DFT results

Formula	Space group	System	Theory	Remark	Energy per atom referenced to the Cc atomic arrangement [meV per atom]
AlGa$_2$Sb$_3$	Cm, No. 8	Cm-ordered	PBEsol	-	-0.133
AlInScN$_3$	P2$_1$, No. 4	-	PBEsol	doubtful: it includes the strain energy of another functional's geometry	0.163